DFT results

r²SCAN on r²SCAN+rVV10 geometries run on Mo-site-doped 2H-MoTe₂ (P63/mmc) with an atomic ratio W/(Mo + W) of 4.17% (5.4×10²⁰ cm⁻³), bulk layered host at its undoped r2SCAN+rVV10 lattice constants, regularly spaced neutral dopants, without spin-orbit effects (remark: not checked against measurements) finished: shift of the valence band edge on doping (aligned at the host's cores) = -0.001 eV, spectral weight kept by the valence band edge = 100 %, share of the valence band edge on W = 2.2 %, shift of the conduction band edge on doping (aligned at the host's cores) = 0.004 eV, spectral weight kept by the conduction band edge = 99 %, share of the conduction band edge on W = 1.7 %
TASK on r²SCAN geometries run on silicon (space group Fd-3m) substitutionally doped with sulfur to 7.7×10²⁰ atoms/cm³ (1.56 atomic percent), periodic charge-neutral doping, pristine r2SCAN lattice constants, SOC not included (remark: not checked against measurements; its carriers are neither clearly free nor bound) finished: shift of the valence band edge on doping (aligned at the host's cores) = -0.105 eV, spectral weight kept by the valence band edge = 96 %, share of the valence band edge on S = 1.7 %
LAK on r²SCAN geometries run on InGaZnO₄ (space group R3m) doped with 1.4×10²¹ cm⁻³ Pb on 11.1% of the Zn sites, ordered uncharged dopants in a crystal with separate gallium and zinc layers, r2SCAN-optimized lattice of the undoped material, spin-orbit effects ignored (remark: not checked against measurements) finished: shift of the valence band edge on doping (aligned at the host's cores) = -0.085 eV, spectral weight kept by the valence band edge = 88 %, share of the valence band edge on Pb = 0.4 %
r²SCAN on r²SCAN+rVV10 geometries run on 2H-MoSe2 (P63/mmc) with Tc on 4.17% of the Mo sites (6.7×10²⁰ cm⁻³), bulk layered crystal, periodic array of neutral dopants, at the undoped r2SCAN+rVV10 lattice, site symmetry mm2, no spin-orbit coupling (remark: not checked against measurements; another form is close in energy, and other methods may prefer it) finished: shift of the valence band edge on doping (aligned at the host's cores) = -0.026 eV, spectral weight kept by the valence band edge = 96 %, share of the valence band edge on Tc = 3.7 %, spin splitting of the valence band edge (minority minus majority) = 0.049 eV, shift of the conduction band edge on doping (aligned at the host's cores) = -0.031 eV, spectral weight kept by the conduction band edge = 64 %
r2SCAN run on bulk SiGe (F-43m) in which 3.12% of the germanium sites are occupied by zinc (impurity density 7.3×10²⁰ cm⁻³), ordered alloy, neutral dopants in a periodic supercell, undoped r2SCAN lattice parameters, without SOC (remark: not checked against measurements) finished: shift of the valence band edge on doping (aligned at the host's cores) = 0.251 eV, spectral weight kept by the valence band edge = 85 %, share of the valence band edge on Zn = 6.6 %, shift of the conduction band edge on doping (aligned at the host's cores) = 0.086 eV, spectral weight kept by the conduction band edge = 98 %, share of the conduction band edge on Zn = 0.8 %
r2SCAN run on InGaZnO4 (R3m) with Lu on 11.1% of the Zn sites (1.4×10²¹ cm⁻³), crystal with Ga and Zn in separate layers, periodic array of neutral dopants, at the undoped r2SCAN lattice, no spin-orbit coupling (remark: not checked against measurements) finished: shift of the valence band edge on doping (aligned at the host's cores) = -0.173 eV, spectral weight kept by the valence band edge = 79 %, share of the valence band edge on Lu = 0.7 %, shift of the conduction band edge on doping (aligned at the host's cores) = -0.008 eV, spectral weight kept by the conduction band edge = 99 %, share of the conduction band edge on Lu = 1.4 %
r2SCAN run on GaAs (F-43m) with F on 6.25% of the As sites (1.4×10²¹ cm⁻³), neutral dopants in a periodic supercell, undoped r2SCAN lattice parameters, C2v site symmetry, without SOC (remark: not checked against measurements; the host is distorted throughout the cell) finished: shift of the valence band edge on doping (aligned at the host's cores) = -0.186 eV, spectral weight kept by the valence band edge = 74 %, share of the valence band edge on F = 0.7 %, shift of the conduction band edge on doping (aligned at the host's cores) = 0.213 eV, spectral weight kept by the conduction band edge = 56 %, share of the conduction band edge on F = 0.2 %
r2SCAN run on bulk CdTe (F-43m) in which 6.25% of the tellurium sites are occupied by nitrogen (impurity density 9.0×10²⁰ cm⁻³), non-SOC calculation, ordered array of charge-neutral dopants, undoped r2SCAN+rVV10 cell parameters (remark: not checked against measurements) finished: shift of the valence band edge on doping (aligned at the host's cores) = -0.005 eV, spectral weight kept by the valence band edge = 91 %, share of the valence band edge on N = 4.2 %, shift of the conduction band edge on doping (aligned at the host's cores) = -0.358 eV, spectral weight kept by the conduction band edge = 85 %, share of the conduction band edge on N = 4.4 %
TASK on r²SCAN geometries run on GaSb (F-43m) with Pb on 3.12% of the Ga sites (5.5×10²⁰ cm⁻³), periodic array of neutral dopants, at the undoped r2SCAN+rVV10 lattice, no spin-orbit coupling (remark: not checked against measurements; its carriers are neither clearly free nor bound) finished: shift of the valence band edge on doping (aligned at the host's cores) = 0.000 eV, spectral weight kept by the valence band edge = 99 %, share of the valence band edge on Pb = 1.0 %, spin splitting of the valence band edge (minority minus majority) = 0.009 eV, shift of the conduction band edge on doping (aligned at the host's cores) = -0.071 eV, spectral weight kept by the conduction band edge = 98 %
LAK on r²SCAN geometries run on InGaZnO4 (R3m) with Ce on 6.25% of the Ga sites (7.7×10²⁰ cm⁻³), crystal with Ga and Zn in separate layers, periodic array of neutral dopants, at the undoped r2SCAN lattice, no spin-orbit coupling (remark: not checked against measurements; its carriers are neither clearly free nor bound) finished: shift of the valence band edge on doping (aligned at the host's cores) = 0.004 eV, spectral weight kept by the valence band edge = 96 %, share of the valence band edge on Ce = 0.1 %, spin splitting of the valence band edge (minority minus majority) = 0.001 eV
LAK on r²SCAN geometries run on Zn₂SnO₄ (P₄₁₂₂), with 12.5% of Sn replaced by Ti (1.5 × 10^21 cm^-3), periodic charge-neutral doping, pristine r2SCAN lattice constants, SOC not included (remark: not checked against measurements) finished: shift of the valence band edge on doping (aligned at the host's cores) = -0.004 eV, spectral weight kept by the valence band edge = 98 %, share of the valence band edge on Ti = 0.2 %, shift of the conduction band edge on doping (aligned at the host's cores) = 0.157 eV, spectral weight kept by the conduction band edge = 95 %, share of the conduction band edge on Ti = 0.7 %
r2SCAN run on V-substituted 3C-SiC (F-43m) at a doping level of 1.5×10²¹ atoms/cm³ (3.12% of Si lattice positions), neutral dopant in a -42m configuration, repeated periodically, cell clamped at the dopant-free r2SCAN lattice, SO coupling ignored (remark: not checked against measurements; another form is close in energy, and other methods may prefer it) finished: shift of the valence band edge on doping (aligned at the host's cores) = -0.113 eV, spectral weight kept by the valence band edge = 94 %, share of the valence band edge on V = 2.6 %, spin splitting of the valence band edge (minority minus majority) = 0.009 eV, shift of the conduction band edge on doping (aligned at the host's cores) = -0.003 eV, spectral weight kept by the conduction band edge = 89 %